First-principles data

pristine Pt(111), Cl atom (bonded to Si, and to Pt of the surface) of intact adsorbed SiMe3Cl, adsorbate coverage of 0.94 per nm² by r2SCAN on r2SCAN+rVV10 geometries (remark: at best metastable, as a reacted form is lower) -> Bader charge of Cl (ground state) -0.68 e, Bader charge of Cl (with the core hole, counting its charge) -0.06 e, adsorbate's gain of Bader electrons with the core hole (which overstates the charge transfer) 0.34
an extra Fe atom in hydrogenated amorphous silicon carbonitride (SiCN:H) with 39% H, charge -1, mean over cells' lowest sites by DFT (r2SCAN) (remark: the glass is a bond-switching model) -> Bader charge of Fe 0.66 e, net spin moment 3 μB
zinc-blende AlAs, vacancy–C defect pair (VAs–CAs), q = +2, point group Cs by RPBE at r2SCAN's lattice (remark: the structure may be metastable in r2SCAN) -> mean distance from C to 3 Al neighbours (for the defect's C, 64-site cell, one k-point) 1.996 Å
GaAlAs2 (space group P-4m2) with 6.25% of the As atoms replaced by Se (1.4×10²¹ cm⁻³), chemically ordered alloy, periodic neutral impurities, r2SCAN lattice of the undoped host, spin-orbit coupling neglected by HSE06 on r2SCAN geometries (remark: this method missed its lab check) -> optical effective mass along c (undoped host with as many electrons in rigid bands) 0.390 m_e, optical effective mass perpendicular to c (undoped host with as many electrons in rigid bands) 0.341 m_e
splitting of surface-bound SiHCl3 into adsorbed SiHCl2 and one chlorine adatom on the silicon-terminated (10-12) face of NbSi2 precovered with 11.7 fluorine atoms per square nanometer, periodic surface cell of 1.53 square nanometres by harmonic transition-state theory on rev-vdW-DF2 (remark: this method missed its lab check on clean surfaces' barriers; the layer has a lower arrangement that the search missed; the barrier may be too high, as the path starts above the reactants' lowest state; the surface itself rearranges; counts from the reactant's rearranged layer; the top may be too high, as its layer is in a higher form than the reactant's; may include a further rebuilding of the surface) -> log10 of the reaction probability per collision from the gas (300 °C, if the layer doesn't block it) -14.9
transition state of the gas-phase protolysis Cu(hfac)(cod) + HI → Cu(cod)I + Hhfac, singlet path; Hhfac: hexafluoroacetylacetone (enol), cod: 1,5-cyclooctadiene, hfac: hexafluoroacetylacetonate by ωB97X-D3(BJ) -> magnitude of the imaginary frequency 139 cm-1, total Hirshfeld charge on the first reactant's atoms -0.06 e
diamond(111), with one H on each top C atom, after replacing 1.1 H per nm² by Cl, in-plane supercell area: 0.88 nm2 by RPBE//r2SCAN+rVV10 (remark: r2SCAN+rVV10 missed its lab check on level shifts) -> shift of the vacuum level from the unmodified surface (against the potential deep in the slab) 0.45 eV
Al(CH3)3 on Cl/Mo(110) at an Cl precoverage of 5.3 atoms/nm², periodic surface cell of 1.12 square nanometres by RPBE//rev-vdW-DF2 (remark: the same calculation in rev-vdW-DF2 missed its lab check on clean surfaces; an adsorbed state may be short-lived) -> adsorption energy (negative if bound) 0.53 eV, change in adsorption energy from the clean surface (positive if weaker) 1.10 eV
RuAl (Pm-3m), S on Al's site near Al on Ru's site by r2SCAN + defect scattering theory (remark: not checked against measurements) -> residual resistivity in the dilute limit 10.8 μΩ cm per at.%
monoclinic HfO2 (P21/c), vacancy–Lu defect pair (VO–LuHf), 3-fold Hf-coordinated O site, mean distance 2.08 Å, total magnetic moment 1 μB for q = 0 and 0 μB for q = -1 by DD-r2SCAN (remark: such values missed their lab check) -> relaxation energy (charge 0, from the geometry of charge -1) 1.00 eV, Huang Rhys factor (charge 0, from the geometry of charge -1) 31, effective phonon energy (charge 0, along the 0/-1 configuration coordinate) 26 meV, relaxation energy (charge -1, from the geometry of charge 0) 0.95 eV, Huang Rhys factor (charge -1, from the geometry of charge 0) 30, effective phonon energy (charge -1, along the 0/-1 configuration coordinate) 25 meV
zinc-blende GaP, Au interstitial (Au_i) by hybrid DFT (HSE06) (remark: a lower state may be missing; spin-orbit coupling matters here, and is left out; less sure for a partly filled d or f shell; this method missed its lab check) -> transition level above valence band (+1/-1) 1.55 eV, transition level below conduction band (+1/-1) 0.71 eV
α-cristobalite SiO2(101) at a hydroxyl coverage of 4.9 nm⁻² (one OH per silanol Si), reaction Y-O-H* + LaCp3 → Y-O-La(C5H5)2* + CpH (next cycle's ligand exchange; following O-H* + YCp3 → O-Y(C5H5)2* + CpH and then O-Y(C5H5)2* + H2O → O-Y(C5H5)(OH)* + CpH and then O-Y(C5H5)(OH)* + H2O → O-Y(OH)2* + CpH; the grafted Y is bonded to three O and one OH of the surface), computational cell spanning 1.63 nm^2 by HSE06-D3(BJ)//r2SCAN+rVV10 (remark: r2SCAN+rVV10 missed its lab check on barriers; a surface group had already gained or lost an atom, unlike in the equation; the starting fragment isn't quite the equation's) -> activation barrier (from the adsorbed state) 1.25 eV, transition-state energy (relative to the separated reactants) -0.70 eV, reverse barrier (from the adsorbed products) 0.24 eV, overall barrier (largest rise from any state to a later one, desorption included) 1.70 eV
zinc-blende ZnS (F-43m), vacancy of Zn next to interstitial H, charge -1 by DFT (r2SCAN) (remark: such values missed their lab check, which had only other elements) -> initial-state S 2p binding-energy shift from the perfect crystal (one atom 1.9 Å from the defect's centre) 0.48 eV, initial-state S 2p binding-energy shift from the perfect crystal (mean over 3 atoms 2.5 Å from the defect's centre) -1.19 eV, initial-state Zn 2p binding-energy shift from the perfect crystal (mean over 3 atoms 3.4 Å from the defect's centre) -0.13 eV, initial-state Zn 2p binding-energy shift from the perfect crystal (mean over 6 atoms 3.8 Å from the defect's centre) -0.55 eV, initial-state Zn 2p binding-energy shift from the perfect crystal (mean over 3 atoms 4.2 Å from the defect's centre) -0.59 eV
dimerized Si(100) (2×1) with a monolayer of H, one on each dimer atom, surface Si atom (bonded to 3 Si, and to Sb of the adsorbate; level with the adsorbate-free surface's top heavy atom) beside the adsorbed product of the step Si-H* + Sb(NMe2)3 → Si-Sb(NMe2)2* + HNMe2, adsorbate coverage of 0.85 per nm² by HSE06 ΔSCF on r2SCAN+rVV10 geometries (remark: its lab check passed, but had no case like this; the product may have lower forms; less sure, as electrons probably drifted into a level that the hole pulls down) -> core-level Si 2p3/2 binding energy (from the vacuum level of the adsorbate-free surface, calibrated to one measured line) 103.99 eV, core-level Si 2p3/2 binding-energy shift (relative to the substrate's own line) 0.08 eV
step with initial state cyclo[C(C(CH)(CH3))CHCHC(CH3)(O)CHCH]* and final state cyclo[C(C(CH)(CH3))CCHC(CH3)(O)CHCH]* + H* on Ru (10-11) by optB88-vdW//rev-vdW-DF2 (remark: the same calculation in rev-vdW-DF2 missed its lab check) -> activation barrier from the adsorbed reactant 0.42 eV
hexagonal La2O3 (P-3m1), N–Al defect pair (NO–AlLa), charge +2, spin 1/2, on the O site with 4 La at a mean 2.39 Å, about C1 symmetry, nucleus: La with 6 O at 2.31 to 2.70 Å and 1 N at 2.65 Å, 2.65 Å from the atom with the most spin by r2SCAN on HSE06 geometries (remark: the isotropic part lacks core polarization) -> isotropic ¹³⁹La hyperfine coupling a -5.05 MHz, axial ¹³⁹La hyperfine coupling b (A∥ = a + 2b) 3.81 MHz
amorphous indium zinc oxide with an atomic In:Zn ratio of 1:5, O atom (bonded to 4 Zn; 3.36 Å from the defect) at interstitial H (charge +1; as a hydroxyl; nearest metals Zn at 2.3 Å, Zn at 2.4 Å, Zn at 2.5 Å, Zn at 2.6 Å and Zn at 3.1 Å) by DFT (r2SCAN) (remark: such values missed their lab check; a learned potential made the glass; the sign means little, as η is near 1) -> quadrupole coupling C_Q of ¹⁷O -2.04 MHz, field-gradient asymmetry η 0.93
initially bare Cu(100), after adsorbing 11.8 F per nm², reaction HF(g) → F(surface) + 1/2 H2(g), 1.01 nm² cell by rev-vdW-DF2//r2SCAN+rVV10 (remark: r2SCAN+rVV10 missed its lab check; a rebuilt layer, which a real surface needn't reach) -> mean reaction energy (from zero up to this coverage) -0.03 eV
one incorporated water molecule, molecular or as an OH pair, in amorphous In-Zn-O with atomic ratio In:Zn = 5:1, at a site beside a void where it rests at charge 0 as two hydroxyls, with O bonded to Zn at 2.00 Å, In at 2.27 Å, In at 2.28 Å, and O bonded to Zn at 2.10 Å, In at 2.20 Å, In at 2.22 Å by HSE06 (relaxed in HSE06) (remark: a learned potential made the glass; not checked against measurements, and a related check on crystals missed; one site in one model; includes a lasting rearrangement of the glass) -> energy as two hydroxyls less that as the whole molecule -0.70 eV
sinoite (Si2N2O), N–C defect pair (NO–CN), charge -1, spin 1/2, about C1 symmetry, nucleus: N with 2 Si at 1.62 Å, part of the defect, 2.76 Å from the atom with the most spin by hybrid DFT (HSE06) -> net p spin on the atom (in its PAW sphere) 0.061 electrons
reaction H2* → 2 H* on Al-terminated γ-TiAl(110) precovered with 4.4 N(CH3)2 per nm², periodic surface cell of 1.37 square nanometres by optB88-vdW//rev-vdW-DF2 (remark: the same calculation in rev-vdW-DF2 missed its lab check on clean surfaces' barriers; the saddle is mainly another motion than the bond's breaking) -> activation barrier from the adsorbed reactant 0.63 eV, reverse activation barrier from the separately adsorbed products 2.12 eV, energy of the transition state relative to the gas-phase reactant 0.53 eV
substitutional B at a Si dangling-bond site with two C and one N back bonds near the nitrided SiO2/4H-SiC(11-20) interface, 0.7 Å into the 4H-SiC from interface 2 by DFT (r2SCAN) (remark: one site in one model; one charge is only metastable; the same calculation in HSE06 missed its lab check) -> transition level above valence band of 4H-SiC (+1/0) -1.10 eV, transition level above valence band of 4H-SiC (0/-1) 2.91 eV, transition level above valence band of 4H-SiC (-1/-2) 3.40 eV
non-crystalline In–Ga–Zn oxide with [In]:[Ga]:[Zn] = 1:3:2, O atom (bonded to 2 Ga and 1 Zn; 4.00 Å from the defect) at interstitial H (charge -1; as H on metal; nearest metals Zn at 1.6 Å, Ga at 1.9 Å, Ga at 2.7 Å, Zn at 2.7 Å and Zn at 3.6 Å) by DFT (r2SCAN) (remark: not checked against measurements; a learned potential made the glass; usually not the lowest form at this charge; without the cell's charged background, about 0.2 eV higher per unit of positive charge; with the core hole its sign may differ) -> initial-state O 1s binding-energy shift (relative to its element's mean in the defect-free film) -0.01 eV, initial-state O 1s binding-energy shift (relative to the same atom without the defect) -0.04 eV
bare α-Al2O3 (0001) substrate, F atom (bonded to C) of intact adsorbed CH2F2, adsorbate coverage of 0.73 per nm² by r2SCAN ΔSCF on r2SCAN+rVV10 geometries (remark: its lab check passed, but had no case like this) -> core-level F 1s binding energy (from the vacuum level of the adsorbate-free surface, calibrated to one measured line) 693.93 eV
gaseous TeMe(NEt2), name: (diethylamido)(methyl)tellurium by ωB97M-V//ωB97X-D3(BJ) -> Te 5p share of the extra electron's orbital in the fragmented anion 92 %, root-mean-square radius of the extra electron's orbital in the fragmented anion 1.9 Å
beta-Si3N4, Ge–Ge defect pair (GeSi–GeSi), net spin moment: 1 μB for charge -1, 0 μB for charge -2, metastable defect configuration for charge -2 by HISS (remark: one charge is never the lowest (negative U); such barriers missed their lab check, and real ones can be far lower) -> classical capture barrier from the configuration-coordinate curves (electron capture at charge -1) 0.09 eV, Marcus capture barrier (electron capture at charge -1) 0.09 eV
Si vacancy close to the SiO2/strained Si0.75Ge0.25(110) interface (in-plane lattice constant of Si), interface 1, 6.7 Å into the Si0.75Ge0.25 layer, first shell 2 Ge + 2 Si, EF at the VBM (Si0.75Ge0.25), μ_Si from elemental Si by hybrid DFT (HSE06) (remark: one site in one model; not checked against measurements) -> formation energy (charge +1) 3.79 eV, formation energy (charge 0) 3.49 eV, formation energy (charge -1) 4.04 eV, formation energy (charge -2) 4.86 eV, formation energy (charge -3) 6.14 eV
W-N cleavage by F⁻(aq) in WO2(OH)-NHWO2OH (oxidized W nitride surface, cluster model), microsolvated by 3 extra waters, 1 mol/L etchant, metal binds the entering ligand first by LC-ωPBE-D3(BJ)/SMD//B3LYP-D4 (remark: this method missed its lab check; includes the metal's uptake of water; the metal may hold too few waters; forms with a further bridge, which can be much lower, were left out) -> Gibbs energy of the reactant complex relative to the separated reactants (25 °C) -59.6 kJ/mol, Gibbs energy of the first transition state relative to the separated reactants (W-F forms and H transfer, 25 °C) -35.2 kJ/mol, Gibbs energy of the intermediate relative to the separated reactants (with the bond whole and a new group other than water on the metal, 25 °C) -91.3 kJ/mol, Gibbs energy of the second transition state relative to the separated reactants (W-N breaks, 25 °C) -58.4 kJ/mol, Gibbs energy of the product complex relative to the separated reactants (25 °C) -120.2 kJ/mol
hydroxylated β-Ga2O3(010) with 5.8 terminal and 5.8 bridging OH/nm², reaction OH* + phenol → OPh* + H2O (surface group's replacement), 1.37 nm² simulation cell by r2SCAN+rVV10 -> zero-point correction to the activation barrier (from the adsorbed state) -0.12 eV, zero-point correction to the transition-state energy (relative to the separated reactants) -0.11 eV, zero-point correction to the adsorption energy before reaction 0.01 eV, zero-point correction to the reaction energy (from the separated reactants to the separated products) -0.11 eV
gas-phase dissociative electron attachment e⁻ + SeH(NHtBu) → SeH + NHtBu⁻ by r2SCAN-D4//ωB97X-D3(BJ) (remark: not checked against measurements) -> thermochemical threshold energy at 0 K 1.43 eV
antipolar orthorhombic Pbca Hf0.5Zr0.5O2 with cation fractions of 3.12% aluminum and 3.12% phosphorus, 0 GPa, Hf15Zr15AlPO64 quasirandom supercell, single configuration by DFT (r2SCAN) (remark: not checked against measurements) -> calculated band gap (counting any defect levels) 4.32 eV
a 6-atom Nb cluster on monolayer WS2, lowest form found, unreacted with the surface by DFT (PBEsol) (remark: the same calculation in r2SCAN+rVV10 missed its lab check; the program warned about an electronic state) -> binding energy per atom against free atoms (positive if bound) 5.44 eV